Calculations on trigonal CdHgZn₂S₄ (No. 156) (+2% biaxial strain in the (0001) plane) with PBEsol+D3(BJ) yield a hole mass (harmonic mean over directions) of 0.438 m_e, an energy relative to the unstrained cell of 5.707 meV/atom and a mean in-plane stress, positive in tension of 2.046 GPa.

With PBEsol, we obtain for tetragonal ZrCr₂N₃ (No. 139) (remark: not the ground state) a net magnetic moment of 0.88 μB/atom.

Calculations on monoclinic ordered Si₀.₅Ge₀.₅ (No. 6) with GFN1-xTB (tight binding) yield a volume of 23.1 Å³/atom.

Calculations on thortveitite-type In2Ge2O7 (C2/m) (+3% biaxial strain in the (001) plane) with PBEsol yield a longest distance from Ge to its first shell of neighbours of 1.769 Å and a strain normal to the (001) plane of -3.253 %.

Calculations on orthorhombic W₂MoSi₆ (No. 21) (-0.5% uniaxial strain along [001]) with PBEsol yield a longest distance from Si to its first shell of neighbours of 2.679 Å and a mean transverse strain of 0.138 %.

Calculations on rhombohedral RbAgBrI (No. 160) with MACE-MPA-0 (machine-learned potential) yield an elastic constant C11 of -24.92 GPa, an elastic constant C12 of 63.26 GPa, an elastic constant C13 of 13.23 GPa, an elastic constant C33 of 31.69 GPa and an elastic constant C44 of -11.02 GPa.

In the lab, C (Fd-3m) shows a smallest direct gap of 7.4 eV (diamond, 298 K). With PBE, we obtain for cubic diamond (carbon) a calculated smallest direct gap of 5.574 eV.

With PBEsol, we obtain for monoclinic ZrSi₂O₆ (No. 5) (+2.4% uniaxial strain along [010]) an energy relative to the unstrained cell of 0.962 meV/atom and a uniaxial stress, positive in tension of 1.050 GPa.

With PBEsol, we obtain for hexagonal Ti₃In (No. 194) (on the lattice of Ti3Al) a mean distance to the nearest neighbour of 2.821 Å and a mean distance from the In site to its 12 nearest neighbours of 2.841 Å.

Calculations on monoclinic MgCo₃O₄ (No. 6) with PBEsol yield a density of 4.984 g/cm³, a mean distance to the nearest neighbour of 1.910 Å, a lattice constant a of 5.065 Å, a lattice constant b of 3.165 Å, a lattice constant c of 5.511 Å and a β of the conventional cell of 90.73 °.

With PBEsol, we obtain for VW3 (Cmmm) a lowest optical phonon at the zone centre (negative if imaginary) of 98.80 cm⁻¹.

Calculations on orthorhombic Mg₂Zn₂OF₆ (No. 59) with PBE+D3(BJ) (remark: doubtful: it includes the strain energy of another functional's geometry) yield a formation energy of -2.73 eV/atom.

With PBE, we obtain for Chevrel-phase Mo₆CoSe₈ a net magnetic moment of 0.17 μB/atom.

With PBEsol, we obtain for tetragonal Ag₂Cd (No. 139) (-0.75% biaxial strain in the (001) plane) a strain normal to the (001) plane of 0.981 %.

Calculations on tetragonal Sr₂AgGaO₄ (No. 123) (+1.5% shear strain between [110] and [001]) with HSE06@PBE yield a calculated smallest direct gap of 3.249 eV.

Calculations on rhombohedral PbB₂GeO₆ (No. 148) (+3% biaxial strain in the (0001) plane, other dimensions held) with HSE06@PBE yield a calculated smallest direct gap of 5.474 eV.